Calculated properties

We ran PBEsol on CoNb₃S₆ in P6₃22 (ε_biax = -3% in the (0001) plane) and found that its length of lattice vector a is 5.512 angstrom, its length of lattice vector c is 11.63 angstrom, its ρ_calc is 5.751 g/cm^3, its mean NN distance is 2.305 angstrom, its shortest S nearest-neighbour distance is 2.253 angstrom and its maximum distance from S to its first-shell neighbors is 2.471 angstrom. In experiments on unstrained CoNb3S6 (P6322), the density is 5.14 g/cm³ (X-ray). In experiments on unstrained CoNb3S6 (ordered 2s-NbS2 superstructure, P6322), a = 5.768, c = 11.886 Å (X-ray powder diffraction).
We ran PBEsol on TaMoIr₃Co₃ in Amm2 (ε_biax = -1.5% in the (010) plane) and found that its length of lattice vector a is 4.197 angstrom, its b is 5.434 angstrom, its length of lattice vector c is 9.015 angstrom, its ρ_calc is 16.64 g/cm^3, its mean NN distance is 2.536 angstrom and its shortest Co nearest-neighbour distance is 2.493 angstrom.